Task: estimate the rev-vdW-DF2 result for the reaction Rh(hfac)(CO)2* → Rh(hfac)(CO)* + CO* on Rh(111) precovered with 10.2 Si per nm² (1.57 nm² cell, hfac: hexafluoroacetylacetonate) (remark: the barrier may be too high, as the path starts above the reactants' lowest state).
Answer: Rh–C distance in the transition state, breaking bond 2.54 Å, magnitude of the TS imaginary frequency with the slab atoms held fixed 116 1/cm, net atomic Bader charges summed over the adsorbate in the transition state -1.71 e and zero-point vibrational energy correction to the forward reaction barrier -0.06 eV